First-principles data

Within PBEsol ΔSCF on r2SCAN+rVV10 geometries, a surface Ta atom (bonded to H and 10 Ta, and to C of the adsorbate; level with the adsorbate-free surface's top heavy atom; one of 2 alike) beside the adsorbed product of the step GaMe3 → GaMe2* + Me* on adsorbate-free Ta(110) (surface coverage 0.81 nm⁻²) (remark: its lab check passed, but had no case like this; the product may have lower forms) is found to have an EB(Ta 4f7/2) (EF = 0, calibrated to one experimental line) of 21.88 eV and a XPS chemical shift of Ta 4f7/2 from the substrate component of 0.32 eV. A surface Ta atom (bonded to 5 N, and to F of the adsorbate; 0.6 Å below the adsorbate-free surface's top heavy atom; one of 3 alike) beside intact adsorbed WF6 on bare cubic TaN(100), distorted (coverage 0.65 per nm²) was studied in r2SCAN ΔSCF on r2SCAN+rVV10 geometries (remark: its lab check passed, but had no case like this; the thin slab distorts; the surface is metastable, as it has a lower form; a lower magnetic state wasn't used; the slab is probably too thin, so it may be 0.4 eV off; its calibration, in a metal, may not carry over; a bond of the surface opens), where its EB(Ta 4f7/2) (EF = 0, calibrated to one experimental line) equals 24.13 eV.